Calculated properties

Task: estimate the HSE06 result for ordered GaSb0.25P0.75 [I-42m, #121].
Answer: calculated direct band gap 1.63 eV and calculated Eg^SOC 1.52 eV

Q: What does r2SCAN give for TaRhGe [Pnma, #62]?
A: The calculated energy band gap is 0.00 eV.

Task: estimate the r2SCAN, with a whole hole result for Ca3Al3N5 [P-1, #2] (element: N, hole: whole).
Answer: N K-edge E0 (first inflection, FCH) 397.9 eV, N K-edge first-peak energy with a full core hole 401.0 eV, N K-edge XANES first-peak cross section (full core hole) 1.369 Mb and N K-edge XANES main peak position with a full core hole 404.5 eV

Task: estimate the r2SCAN result for Mn2Co3Ga [Cmmm].
Answer: ΔEf -0.17 eV atom⁻¹

Task: estimate the r2SCAN+rVV10 result for Tl3SbO4 [P63, #173].
Answer: shear modulus 8 GPa and modulus of elasticity 18 GPa

Q: What does r2SCAN give for Ca6MnO8(100) surface [Fm-3m, #225]?
A: The E_ads(H) on an anion is -0.57 eV.

Task: estimate the r2SCAN+U result for Sr2GdCu3O7 [Pmmm, #47].
Answer: ΔEf -2.08 eV atom⁻¹

Q: What does r2SCAN+rVV10 give for Sc5Se4 [I4/m, #87]?
A: The cell volume per atom is 22.9 Å^3/atom.

Q: What does r2SCAN+rVV10 give for K2In7Bi [P-4m2, #115]?
A: The cell volume per atom is 30.8 Å^3/atom.

Task: estimate the r2SCAN+rVV10 result for YMg4Rh [Pmma, #51].
Answer: shear modulus 26 GPa and modulus of elasticity 67 GPa

Task: estimate the PBEsol result for Mo5C2(11-1) surface [C2/c, #15].
Answer: electron work function 4.27 eV

Q: What does r2SCAN, from the Fermi surface give for MgCu6Al6 [Immm]?
A: The mean plasma frequency is 5.22 eV.